Q: What does r2SCAN+rVV10 give for a shorted capacitor of polar (Pca21) ZrO2 (001) between Zr-ended ZrN(111) electrodes (8 cation planes thick, rock-salt ZrN strained to fit the film, abrupt single-domain model, polarization counted from cubic fluorite, at the interface that the polarization points away from) (remark: not checked against measurements; the electrode is strained by up to 6.2%)?
A: The distance from the film's outermost cations to the electrode's first plane is 2.96 Å, the buckling of the electrode's first plane is 0.16 Å, the Bader charge of the nearer half of the electrode is 5.73 e/nm², the mean Bader charge of the film's outermost O is -1.41 e and the greatest height of the film's O beyond its outermost cations is 1.62 Å.

Q: What does rev-vdW-DF2 give for the CH3CH + O → CH3C + OH reaction with all species adsorbed on Ru(10-15) (remark: this method missed its lab check)?
A: The activation barrier from the separately adsorbed reactants is 1.45 eV.

Task: estimate the DFT-r2SCAN result for cubic GaAs [#216] ((001)[110] shear loading, all other σ_ij = 0).
Answer: stiffness of the softest long-wavelength acoustic wave (at 24.5% shear strain) 13.3 GPa

Q: What does PBEsol on r2SCAN+rVV10 geometries give for rutile-phase TiO2 containing 2 Sc in place of Ti and 1 vacant O site per 8 formula units (lowest-energy configuration found, (001) film under +2% biaxial strain, space group Imm2, ideal rutile axes with a ≤ b) (remark: not checked against measurements)?
A: The mean Born effective charge of Ti along a is 5.25 e, the mean Born effective charge of Ti along b is 5.25 e, the mean Born effective charge of Ti along c is 6.15 e, the mean Born effective charge of Sc along a is 4.06 e, the mean Born effective charge of Sc along b is 4.06 e and the mean Born effective charge of Sc along c is 5.01 e.

Task: estimate the HSE06 ΔSCF on r2SCAN+rVV10 geometries result for a surface O atom (bonded to Si, and to Ta of the adsorbate; 0.3 Å below the adsorbate-free surface's top heavy atom) beside the adsorbed product of the step O-H* + TaCl5 → O-TaCl4* + HCl on SiO2(101) (α-cristobalite, single SiOH: 4.9 nm⁻²) (coverage = 0.61/nm2) (remark: its lab check passed, but had no case like this; the product may have lower forms).
Answer: core-level O 1s binding energy (from the vacuum level of the adsorbate-free surface, calibrated to one measured line) 537.44 eV and core-level O 1s binding-energy shift (relative to the substrate's own line) -0.52 eV

Q: What does ωB97M-V//ωB97X-D3(BJ) give for the gas-phase dissociative ionization e⁻ + ZrCl3(NEt2) → ZrCl2(NEt2)⁺ (rearranged) + Cl + 2 e⁻ (remark: not checked against measurements)?
A: The thermochemical threshold energy at 0 K is 11.52 eV.

Q: What does rev-vdW-DF2 give for CCHCHC(C)O* → CHCHC* + CCO* on Rh(211)?
A: The C-C distance in the transition state (breaking bond) is 1.96 Å, the magnitude of the transition state's imaginary frequency (rigid slab) is 340 cm-1, the net Bader charge on the adsorbate in the transition state is -0.90 e and the zero-point correction to the forward barrier is -0.08 eV.

Q: What does optB88-vdW//rev-vdW-DF2 give for B2* → 2 B* on Al/Ir-terminated IrAl(110) (remark: not checked against measurements)?
A: The reaction energy (each species adsorbed separately) is -0.78 eV.

Q: What does HSE06 + Boltzmann transport with a constant mean free path give for tetragonal Ni5La2C3 [#127] (cell and coordinates from the r²SCAN meta-GGA) (remark: the same calculation in r2SCAN missed its lab check)?
A: The apparent carrier density from the size of the mean Hall coefficient at 295 K is 0.345 ×10²² cm⁻³ and the Hall mobility at 295 K per nm of mean free path is 2.43 cm²/(V s).

Task: estimate the ωB97X-D3(BJ) result for the transition state of the gas-phase reaction Hf(CH3O)3Cp + cyclo[CH2SiH2CH2SiH2] → Hf(CH2SiH2CH2SiH2(cyclo[CHCHCHCHCH]))(CH3O)3 (singlet path; second reactant: a molecular model of a carbosilane ring of two Si; surface modeled: a low-k organosilicate) (remark: another of the model's groups binds in the highest saddle, which may lie too low).
Answer: magnitude of the imaginary frequency 139 cm-1, Hf-Si distance (additional bond between the two reactants) 2.90 Å, Hf-Si Mayer bond order (additional bond between the two reactants) 0.26, Hf-H distance (additional bond between the two reactants) 2.23 Å, Hf-H Mayer bond order (additional bond between the two reactants) 0.17 and C-Si distance (additional bond between the two reactants) 2.48 Å

Q: What does transition-state theory on optB88-vdW//r2SCAN+rVV10 (no better than guessing on published processes) give for the initial uptake of bis(ethylcyclopentadienyl)ruthenium after the inhibitor bis(dimethylamino)dimethylsilane (100 Pa; a layer with a one-molecule gap in each cell wherever it stays) on bare ruthenium (0001) substrate compared with a beta-Si3N4 (0001) substrate exposing 6.0 OH and 6.0 NH sites per nm² (precursor partial pressure 10 Pa) (remark: r2SCAN+rVV10 missed its lab check on sticking probabilities; first steps on ideal surfaces, not a film's selectivity; the limits are for a further step that takes 1 s or no time; the slab has a lower form; this approach missed its lab check on selectivity; uptake on Ru(0001) may be too high; uptake on hydroxylated Si3N4 is rough)?
A: The lower limit of log10 of the uptake rate on Ru(0001) over that on hydroxylated Si3N4 (150 °C) is 0.0 and the upper limit of log10 of the uptake rate on Ru(0001) over that on hydroxylated Si3N4 (150 °C) is 15.8.

Q: What does r2SCAN on r2SCAN+rVV10 geometries give for monoclinic HfO2(-111) fluorinated to 18.3 F atoms/nm² (remark: the surface is metastable, as it has a lower form)?
A: The electronic dielectric constant (in the middle of a thin slab, along its normal) is 4.4.